Computed values

Q: What does PBEsol on r2SCAN geometries give for Ru impurity in Mo [Im3̄m, no. 229] (remark: the same calculation in r2SCAN missed its lab check on differences between solutes)?
A: The equilibrium Ea for diffusion via vacancies, from the ground-state site is 3.73 eV.

Task: estimate the r²SCAN result for an arsenic interstitial in ZnSe (remark: the guest may have taken a host atom's site).
Answer: distance between As and its nearest neighbor Se in the +3 charge state 2.47 Å

Q: What does HSE06 on r2SCAN geometries give for an O atom (neighbours Zn at 1.87 Å (which has 4 O), In at 2.03 Å (4 O), In at 2.09 Å (4 O); 2.02 Å from the defect) at an O vacancy holding one H (charge 0; as H on metal; the missing O was bonded to 3 In and 1 Zn; nearest metals In at 1.8 Å, Zn at 2.2 Å, In at 2.5 Å, In at 2.7 Å and In at 2.8 Å) in underdense amorphous InGaZnO₄ of density 5.53 g/cm³ (remark: not checked against measurements; a learned potential made the glass; it may ionize in a larger cell; this form is never the stable one in HSE06)?
A: The oxygen-17 isotropic hyperfine coupling (HFC) is -32.8 MHz, the ¹⁷O hyperfine tensor eigenvalue closest to zero is -22.0 MHz, the principal ¹⁷O hyperfine coupling constant of intermediate magnitude is -22.3 MHz and the principal ¹⁷O HFCC (largest in magnitude) is -53.9 MHz.

Task: estimate the HSE06-D3(BJ)//r2SCAN+rVV10 with a ωB97M-V cluster correction result for the etch step Cl2(g) → Cl (held as an anion, near the surface but with no covalent bond to it) + Cl (on the site's own Si and its neighbour Si), with the surface's Si-Si (the named bond) parted (the first reaction of Cl2 near the Si-Si dimer bond of (*Si)2(*SiCl)SiCl) on Si(100)-(2×1):Cl with one Cl on each dimer atom (surface area of 1.18 nm² per cell) (remark: r2SCAN+rVV10 missed its lab check on barriers; another bond may react more easily).
Answer: forward activation barrier starting from the adsorbed reactant 0.98 eV, ETS − E_separated reactants 0.80 eV, reverse barrier 0.73 eV and overall energy barrier (largest energy rise from any state to any later state) 0.98 eV

Task: estimate the DD-RSH-CAM result for a chromium interstitial in GaSb (remark: this charge state isn't settled).
Answer: distance between Cr and its nearest neighbor Ga in the +1 charge state 2.74 Å

Q: What does HSE06 give for Al on Si's site next to interstitial H in β-Si3N4 [P63/m] (charge -1, spin 1/2, about Cs symmetry, nucleus: N with 2 Si at 1.70 Å and 1 Al at 1.84 Å, 2.37 Å from the atom with the most spin) (remark: this charge is never the stable one)?
A: The smallest-magnitude principal value of the ¹⁴N hyperfine tensor is 4.93 MHz, the intermediate-magnitude principal value of the ¹⁴N hyperfine tensor is 4.98 MHz, the largest-magnitude principal component of the nitrogen-14 hyperfine interaction is 16.1 MHz and the part of the ¹⁴N hyperfine constant a_iso due to core-electron spin polarization is -3.44 MHz.

Task: estimate the rev-vdW-DF2 on r2SCAN+rVV10 geometries result for one Cl2 molecule in amorphous Si4O5N2 (remark: not checked against measurements; a learned potential made the glass; for the intact gas, which may also react with the glass).
Answer: overall permeation barrier along the optimal minimum-energy path (MEP) through the glass, referenced to the isolated gas species (5-cell median) 2.64 eV and median Ea for diffusion (highest transition state on the easiest route through the glass vs. the most stable site, n = 5 cells) 3.08 eV

Q: What does r2SCAN-D4/SMD//B3LYP-D4 give for hydrolytic cleavage of the silicon–carbon bond of the low-k organosilicate model compound SiF₃-CH₃ by H₃O⁺ in aqueous acid (3 additional explicit water molecules, 1 M etchant, associative mechanism) (remark: this method missed its lab check; probably too high, as the hydronium must stay beside the bond)?
A: The G(reactant complex) − G(separated reactants) at 25 °C is 35.9 kJ mol⁻¹, the Gibbs free energy of the first transition state (Si-O bond formation and H transfer) relative to the separated reactants at 25 °C is 98.3 kJ mol⁻¹, the Gibbs free energy at 25 °C of adduct intermediate Int1 referenced to the infinitely separated reactants is 75.6 kJ mol⁻¹, the Gibbs free energy of TS2 (Si–O bond formation with H transfer) relative to the separated reactants at 25 °C is 125.1 kJ mol⁻¹, the Gibbs free energy change from the separated reactants to the second intermediate, an adduct, at 25 °C is 99.3 kJ mol⁻¹ and the G_rel of the 3rd intermediate (adduct, T = 25 °C, zero at isolated reactants) is 62.8 kJ mol⁻¹.

Task: estimate the TASK on r2SCAN geometries result for the (110) antiphase boundary in GaP [F4̄3m, no. 216] (periodic faults 30 Å apart, after lateral sliding from ideal registry, at +3% strain along the plane normal, accounting for work done against the constant tensile load) (remark: not checked against measurements).
Answer: calculated band gap of the perfect crystal 2.167 eV

Q: What does r²SCAN give for hydrogen interstitial near the heterointerface of an amorphous HfO₂ film on amorphous InGa₃Zn₂O₈ (z = 6.0 Å into a-HfO₂ (z = 0 at interface 2), nearest bonded atoms 1 O at q = +1 and 2 Hf at q = -1) (remark: one site in one model; one charge is only metastable; not converged with the cell's size; the same calculation in HSE06 missed its lab check)?
A: The (+1/0) charge transition level above the a-InGa₃Zn₂O₈ VBM is 4.50 eV and the (+1/-1) charge transition level above the a-InGa₃Zn₂O₈ VBM is 2.71 eV.

Q: What does TASK on r2SCAN geometries give for the 3C polytype of SiC (F-43m) in which tin substitutes for 0.926% of the carbon atoms (4.5×10²⁰ dopants per cm³) (periodically doped with neutral impurities, r2SCAN cell parameters from before doping, excluding SOC) (remark: not checked against measurements)?
A: The calculated band gap of the pristine host is 1.990 eV.

Task: estimate the HSE06 ΔSCF on r2SCAN+rVV10 geometries result for an N atom (in NH; bonded to H, and to O and Si of the surface) of reacted NH (turned into H2NO (with OH from the slab, on Si)) on α-quartz SiO2(0001) with 9.7 geminal silanols per nm² (coverage 0.70 per nm²) (remark: its lab check passed, but had no case like this; other products may be lower).
Answer: N 1s BE (vs. E_vac of the adsorbate-free surface, one-point calibration to experiment) 405.81 eV

Task: estimate the r²SCAN result for ZnO:Se (P6₃mc) with [Se] = 5.9×10²⁰ cm⁻³ (1.39% of O sites) (periodically doped with neutral impurities, r2SCAN cell parameters from before doping, excluding SOC) (remark: not checked against measurements).
Answer: v_doped/v_undoped (conduction band velocity, supercell folding corrected, at the filling level for one electron per dopant) 1, retained spectral weight (unfolded conduction band, at the level for 1 electron/dopant) 97 %, Se character of the conduction band at the Fermi level corresponding to one electron per dopant 1.0 % and percentage contribution of the replaced atom to the undoped conduction band, at the level it would fill to if each dopant gave one electron 0.8 %

Q: What does HSE06 on r2SCAN geometries give for a Ga atom (bonded to 4 O; 3.47 Å from the defect) at an O vacancy holding one H (charge -1; as H on metal; the missing O was bonded to 3 Ga; nearest metals Ga at 1.5 Å, Ga at 1.7 Å, Ga at 1.9 Å, Ga at 3.3 Å and Ga at 3.5 Å) in amorphous Ga-Zn oxide (Ga:Zn = 5:1) (remark: such values missed their lab check; a learned potential made the glass; metals trap two of the electrons, and in HSE06 such forms are almost never as stable as charge +1)?
A: The C_Q (e²qQ/h) of ⁷¹Ga is -19.4 MHz.

Q: What does PBE0-D3(BJ) on r2SCAN+rVV10 geometries give for one He atom in GeS₂ glass (remark: not checked against measurements; a learned potential made the glass; in some cells a lower path may be missing)?
A: The overall permeation barrier along the optimal minimum-energy path (MEP) through the glass, referenced to the isolated gas species (5-cell median) is 0.24 eV and the median Ea for diffusion (highest transition state on the easiest route through the glass vs. the most stable site, n = 5 cells) is 0.27 eV.

Task: estimate the RPBE on r2SCAN geometries result for Cu interstitial in a-Ta₃₆Si₁₄N₅₀ (seeded in the largest open-volume sites and relaxed, site-averaged) (remark: the same calculation in r2SCAN missed its lab check; a learned potential made the glass; other atoms move most in some hops; some hops end in hardly any well; the glass settled further at some sites; single hops understate the barrier to diffusion).
Answer: minimum single-hop barrier 0.89 eV and E_sol at the saddle point of the easiest hop, referenced to bulk Cu 1.73 eV

Task: estimate the r2SCAN ΔSCF on r2SCAN+rVV10 geometries result for a surface Al atom (bonded to F and 4 O, and to F of the adsorbate; 3.3 Å below the adsorbate-free surface's top heavy atom) beside intact adsorbed BF3 on non-crystalline Al₂O₃ carrying 7.2 fluorine atoms per nm² of surface (areal coverage of 0.90 per square nanometer) (remark: its lab check passed, but had no case like this; one small patch, and a learned potential made the glass; the surface is metastable, as it has a lower form; a bond of the surface opens).
Answer: Al 2p3/2 BE shift from the substrate signal 0.39 eV, initial-state Al 2p3/2 chemical shift referenced to the substrate signal 0.23 eV and final-state (screening) contribution to the Al 2p3/2 binding energy shift from the substrate line 0.16 eV

Q: What does LAK on r2SCAN geometries give for β-Ga2O3 (C2/m) with H on 1.67% of the O sites (9.5×10²⁰ cm⁻³) (periodic array of neutral dopants, site beside 3 Ga (1 of them tetrahedral), at the undoped r2SCAN lattice, site symmetry m, no spin-orbit coupling) (remark: not checked against measurements; another form is close in energy, and other methods may prefer it)?
A: The rms electron–impurity matrix element times supercell volume at momentum transfer 0.67 Å⁻¹, 1.19 eV from the band edge is 100 eV Å³.

Q: What does harmonic transition-state theory on rev-vdW-DF2 give for the reaction HF* → F* + H* on Al/Ir-terminated IrAl(110) (remark: this method missed its lab check on barriers)?
A: The log10(k1/s⁻¹), forward step, T = 200 °C is 12.6, the log10(k1/s⁻¹), forward step, T = 300 °C is 12.6, the log10(k1/s⁻¹), forward step, T = 400 °C is 12.5, the log10 kb (s⁻¹ per site, unit coverages) at 300 °C is 3.4 and the log10 of the reaction probability per incident gas molecule at 300 °C is -0.2.

Q: What does r2SCAN+rVV10 give for the reaction [S]* + Ru(tmm)(CO)3 → [S]Ru(tmm)(CO)2* + CO (Ru(tmm)(CO)3 = tricarbonyl(trimethylenemethane)ruthenium) at a full inhibitor layer of butanethiol (bound by BuSH → C4H9* + S* + ½ H2; 2.7 per nm²) on bare W(110) (1.48 nm² cell) (remark: not checked against measurements)?
A: The ΔE_rxn (separated reactants → adsorbed products) is -0.03 eV and the reaction energy from the separated reactants to the separated products is 0.83 eV.

Q: What does ωB97M-V without VV10//ωB97X-D3(BJ) give for gaseous MoCl5(NMe3) (name: pentachloro(trimethylamine)molybdenum)?
A: The μ_tot is 5.36 D.

Task: estimate the one-shot HSE06 on r2SCAN+rVV10 orbitals and geometries result for a freestanding (101)-oriented rutile TiO₂ (P42/mnm) film 6 cation layers thick (cell: 2×1, cell area: 50 Å², HF uptake: 2 per face per cell) (remark: this method missed its lab check; sensitive to the arrangement of H; the k-mesh can miss a band edge).
Answer: bulk-referenced ionization potential (average of the two surfaces) 8.39 eV

Q: What does r2SCAN+rVV10 give for Hf(NMe2)4 adsorbed on bare RuO2(110) (coverage 0.85 per nm², reacted: its Hf on 3 O and 1 Ru, 2 of its N on 1 Ru, rearranged, and in the adsorbate 1 N-N bond formed) (remark: this method missed its lab check; the slab's magnetism is unchecked; the slab's magnetism is probably much exaggerated; other products may be lower)?
A: The energy change on reactive adsorption of the gas-phase molecule (negative if exothermic) is -5.03 eV.

Task: estimate the ωB97X-D3(BJ) result for the gas-phase oxidative addition Ru(dmbd)(CO)2 + SiH4 → RuH(SiH3)(dmbd)(CO)2 (dmbd: 2,3-dimethylbutadiene) (remark: the bond is only partly broken in the product).
Answer: Hirshfeld charge on Ru in the product 0.26 e

Task: estimate the r2SCAN+rVV10 result for gadolinium–titanium co-doped tetragonal ZrO₂ (P42/nmc), on 12.5% and 6.25% of cation sites respectively, with 3.12% of O sites vacant as compensation (no applied stress, one SQS realization with cell contents Zr₂₆Gd₄Ti₂O₆₂).
Answer: O effective coordination number 3.4 and average bond length of O 2.153 Å

Q: What does a collision-limit estimate on PBE0-D3(BJ) give for the gas-phase reaction Si(NMe2)3(Me-amd) → Si(NMe2)3 + Me-amd (Me-amd: N,N'-dimethylacetamidinato) (remark: not checked against measurements)?
A: The log10 of the upper limit to the high-pressure-limit rate constant (s⁻¹) at 200 °C is -21.1, the log10 of the upper limit to the high-pressure-limit rate constant (s⁻¹) at 300 °C is -13.7 and the log10 of the upper limit to the high-pressure-limit rate constant (s⁻¹) at 400 °C is -8.5.

Task: estimate the transition-state theory on PBE0-D3(BJ) with Lindemann falloff result for the gas-phase reaction AlH2(iPr-amd) → AlH(CH3CH(CH3)NC(CH2)NCH(CH3)CH3) + H2 (iPr-amd: N,N'-diisopropylacetamidinate) (remark: the same calculation in ωB97M-V missed its lab check on main-group rates).
Answer: log10 k (s⁻¹) at 300 °C in 100 Pa N₂ -7.0

Q: What does RPBE give for ZrCo3B2 [P6/mmm] (remark: not checked against measurements; the lattice has imaginary phonons at 295 K in one or more functionals)?
A: The specific Sharvin conductance, (0001) plane is 1.16 ×10¹⁵ S/m², the specific Sharvin conductance, (101̄0) plane is 0.415 ×10¹⁵ S/m², the specific Sharvin conductance, (112̄0) plane is 0.409 ×10¹⁵ S/m², the specific Sharvin conductance, (101̄1) plane is 0.998 ×10¹⁵ S/m² and the orientation-averaged ballistic conductance per unit area is 0.738 ×10¹⁵ S/m².

Task: estimate the CCSD(T)//PBE0-D3(BJ) result for the gas-phase reaction TiCp2Me2 + H2 → TiCpHMe2 + CpH (remark: not checked against measurements).
Answer: one-step activation enthalpy at 298 K relative to the separated reactants 225.6 kJ mol⁻¹

Q: What does ωB97M-V//ωB97X-D3(BJ) give for bond cleavage in isolated IrF₃(NH₂)⁻ giving IrF₃ + NH₂⁻ (remark: not checked against measurements)?
A: The 0 K dissociation energy is 5.83 eV.

Q: What does DD-RSH-CAM give for Nb on Zr's site in ZrO2 [Pca21]?
A: The distance between Nb and its nearest neighbor O in the +1 charge state is 1.87 Å, the distance of the Nb atom from the lattice site, charge +1 is 0.02 Å, the distance between Nb and its nearest neighbor O in the 0 charge state is 2.03 Å, the distance of the Nb atom from the lattice site, charge 0 is 0.04 Å, the distance between Nb and its nearest neighbor O in the -1 charge state is 2.13 Å and the distance of the Nb atom from the lattice site, charge -1 is 0.05 Å.

Q: What does r2SCAN (VASP) give for P on Si's site at the triple Shockley stacking fault (5,3) on (0001) in SiC [P63mc] (4H polytype, Zhdanov numbers counted towards the Si face, charge +1)?
A: The Bader charge on P at the site closest to the fault plane is 2.1 e, the d_min(P–C) at the site closest to the fault plane is 1.818 Å, the distance of the P atom from its nominal position when occupying the site nearest the fault plane is 0.00 Å, the Bader charge of P far from the fault is 2.1 e, the smallest phosphorus–carbon separation well away from the fault is 1.817 Å and the off-center displacement of P far from the fault is 0.00 Å.